DFT results

| compound | symmetry | system | method | remark | result |
|---|---|---|---|---|---|
| (10-10)-oriented Au2U surface | P6/mmm | 4.1 Å thick film | PBEsol | not the ground state | nearest-neighbor distance averaged over all atoms 2.913 Å; slab thickness between the outermost nuclei 2.903 Å; shortest interatomic distance d_min 2.903 Å |
| (100)-oriented B2V2Zr surface | I4/mmm | 6.8 Å thick film | PBEsol | - | nearest-neighbor distance averaged over all atoms 2.072 Å; slab thickness between the outermost nuclei 5.098 Å; shortest interatomic distance d_min 1.689 Å |
| (11-20)-oriented AlGaNP surface | P3m1 | 7.0 Å thick film | PBEsol | - | nearest-neighbor distance averaged over all atoms 1.973 Å; slab thickness between the outermost nuclei 6.345 Å; shortest interatomic distance d_min 1.802 Å |
| (110)-oriented AlRu2Sc3 surface | P4/mmm | 6.9 Å thick film | r2SCAN | - | nearest-neighbor distance averaged over all atoms 2.720 Å; slab thickness between the outermost nuclei 4.713 Å; shortest interatomic distance d_min 2.602 Å |
| Mg5Ag4Zn | P4/mmm | (101) surface, 9.8 Å film | r2SCAN | - | nearest-neighbor distance averaged over all atoms 2.808 Å; slab thickness between the outermost nuclei 8.971 Å; shortest interatomic distance d_min 2.743 Å |
| (10-10)-oriented AlLa6Sb2 surface | P-62m | 7.3 Å thick film | r2SCAN | - | nearest-neighbor distance averaged over all atoms 3.177 Å; slab thickness between the outermost nuclei 5.930 Å; shortest interatomic distance d_min 3.129 Å |
| 1T-NbTe2 | P-3m1 | sheet, 2 layers | r²SCAN+D3(BJ) | - | nearest-neighbor distance averaged over all atoms 2.795 Å; thickness excluding van der Waals radii 10.51 Å; mean layer spacing 6.857 Å |
| (110)-oriented F8Fe2Mn surface | I-42m | 10.0 Å thick film | HSE06 | not the ground state | nearest-neighbor distance averaged over all atoms 1.898 Å; slab thickness between the outermost nuclei 10.08 Å; shortest interatomic distance d_min 1.762 Å |
| TaV5C6 | C2/m | (010) surface, 8.9 Å film | r2SCAN | - | nearest-neighbor distance averaged over all atoms 2.015 Å; slab thickness between the outermost nuclei 7.527 Å; shortest interatomic distance d_min 1.943 Å |
| (110)-oriented CoIr3Si2 surface | Pmc21 | 10.4 Å thick film | PBEsol | - | nearest-neighbor distance averaged over all atoms 2.363 Å; slab thickness between the outermost nuclei 9.220 Å; shortest interatomic distance d_min 2.307 Å |
| (110)-oriented CuNi8 surface | I4/mmm | 5.2 Å thick film | r2SCAN | - | nearest-neighbor distance averaged over all atoms 2.433 Å; slab thickness between the outermost nuclei 3.429 Å; shortest interatomic distance d_min 2.427 Å |
| MnIr5 | Cmmm | (010) surface, 5.7 Å film | PBEsol | - | nearest-neighbor distance averaged over all atoms 2.601 Å; slab thickness between the outermost nuclei 3.559 Å; shortest interatomic distance d_min 2.601 Å |
| CoCuAl3 | R3m | (11-20) surface, 5.5 Å film | PBEsol | - | nearest-neighbor distance averaged over all atoms 2.457 Å; slab thickness between the outermost nuclei 4.391 Å; shortest interatomic distance d_min 2.296 Å |
| (100)-oriented α-IrV surface | Cmmm | 5.8 Å thick film | r2SCAN | - | nearest-neighbor distance averaged over all atoms 2.367 Å; slab thickness between the outermost nuclei 4.963 Å; shortest interatomic distance d_min 2.240 Å |
| MnFe | P-3m1 | (10-10) surface, 6.3 Å film | PBEsol | doubtful | nearest-neighbor distance averaged over all atoms 2.373 Å; slab thickness between the outermost nuclei 4.790 Å; shortest interatomic distance d_min 2.366 Å |
| C2TaZr | - | (010) surface slab, ca. 9 Å thick, outermost tantalum exchanged for aluminum | PBEsol | - | nearest-neighbor distance averaged over all atoms 2.193 Å; thickness excluding van der Waals radii 6.877 Å; separation between a replacement atom and the closest atom in the rest of the thin film 2.148 Å |
| (110)-oriented PtRh3 surface | P4/mmm | 5.7 Å thick film | r2SCAN | - | nearest-neighbor distance averaged over all atoms 2.643 Å; slab thickness between the outermost nuclei 3.768 Å; shortest interatomic distance d_min 2.615 Å |
| (0001)-oriented Pt2Rh7 surface | P-31m | 6.6 Å thick film | r2SCAN | - | nearest-neighbor distance averaged over all atoms 2.670 Å; slab thickness between the outermost nuclei 4.349 Å; shortest interatomic distance d_min 2.665 Å |
| (001)-oriented BiO3Sc surface | P21/c | 15.0 Å thick film | HSE06 | - | nearest-neighbor distance averaged over all atoms 2.074 Å; slab thickness between the outermost nuclei 13.71 Å; shortest interatomic distance d_min 1.970 Å |
| (001)-oriented Ag5Au6In surface | Immm | 6.1 Å thick film | r2SCAN | - | nearest-neighbor distance averaged over all atoms 2.876 Å; slab thickness between the outermost nuclei 4.296 Å; shortest interatomic distance d_min 2.845 Å |
| (001)-oriented NO2Zr6 surface | Pnnm | 19.4 Å thick film | r2SCAN | - | nearest-neighbor distance averaged over all atoms 2.239 Å; slab thickness between the outermost nuclei 17.84 Å; shortest interatomic distance d_min 2.117 Å |
| (10-11)-oriented Ga2InLa4 surface | R-3m | 4.5 Å thick film | r2SCAN | - | nearest-neighbor distance averaged over all atoms 3.025 Å; slab thickness between the outermost nuclei 3.697 Å; shortest interatomic distance d_min 2.986 Å |
| (0001)-oriented Ag3In3Mg surface | R-3 | 11.1 Å thick film | r2SCAN | - | nearest-neighbor distance averaged over all atoms 2.875 Å; slab thickness between the outermost nuclei 9.470 Å; shortest interatomic distance d_min 2.829 Å |
| Ag5Al | - | (11-20) surface slab, approx. thickness: 9 Å, orientation: {110} (parent cubic basis), substitution: Cd for outermost Ag | PBEsol | - | nearest-neighbor distance averaged over all atoms 2.752 Å; thickness excluding van der Waals radii 7.625 Å |
| Ag5Sn | Cmmm | (100) surface, 8.4 Å film | r2SCAN | - | nearest-neighbor distance averaged over all atoms 2.867 Å; slab thickness between the outermost nuclei 6.634 Å; shortest interatomic distance d_min 2.822 Å |
| Hf2Si2Ta | - | (100) surface slab, around 14 Å in thickness, indices relative to the ordered structure's axes, outermost Hf exchanged for Ti | PBEsol | - | nearest-neighbor distance averaged over all atoms 2.546 Å; thickness excluding van der Waals radii 12.03 Å; separation between a replacement atom and the closest atom in the rest of the thin film 2.550 Å |
| MgIrP | P21/c | (010) surface, 7.7 Å film | r2SCAN | - | nearest-neighbor distance averaged over all atoms 2.407 Å; slab thickness between the outermost nuclei 6.466 Å; shortest interatomic distance d_min 2.254 Å |
| (11-20)-oriented B2Ga2InP5 surface | R3m | 7.3 Å thick film | HSE06 | - | nearest-neighbor distance averaged over all atoms 2.115 Å; slab thickness between the outermost nuclei 6.553 Å; shortest interatomic distance d_min 1.919 Å |
| (001)-oriented Si6TaV2 surface | C222 | 6.4 Å thick film | r2SCAN | - | nearest-neighbor distance averaged over all atoms 2.497 Å; slab thickness between the outermost nuclei 4.464 Å; shortest interatomic distance d_min 2.420 Å |
| (100)-oriented Fe2Ge2Y surface | I4/mmm | 5.9 Å thick film | PBEsol | - | nearest-neighbor distance averaged over all atoms 2.411 Å; slab thickness between the outermost nuclei 4.369 Å; shortest interatomic distance d_min 2.229 Å |
| Ga2SSe | R3m | 2D sheet, 1 layer thick | r²SCAN+D3(BJ) | - | nearest-neighbor distance averaged over all atoms 2.393 Å; thickness excluding van der Waals radii 4.669 Å; unit-cell parameter a 3.664 Å |
| (010)-oriented Bi2ClInS4 surface | C2/m | 3.9 Å thick film | r2SCAN | - | nearest-neighbor distance averaged over all atoms 2.534 Å; slab thickness between the outermost nuclei 2.922 Å; shortest interatomic distance d_min 2.472 Å |